Calculated properties

[PBE+D3(BJ)] NbPCl in P-6m2: formation energy = -0.54 eV per atom
[vdW-DF-cx] NbWSe4 in P-6m2 (remark: doubtful: it includes the strain energy of another functional's geometry): formation energy = -0.70 eV per atom
[MACE-MPA-0 (machine-learned potential)] ZrTiO4 in P-4m2: formation energy = -3.22 eV per atom [experimental value: ZrTiO4 (Pbcn): formation enthalpy = -2024.1 kJ/mol, or -3.4964 eV/atom (298 K)]
[DFT-PBEsol] titanium monosilicide in Pm-3m: formation energy = -0.35 eV per atom [experimental value: TiSi (Pnma): formation enthalpy = -159 kJ/mol]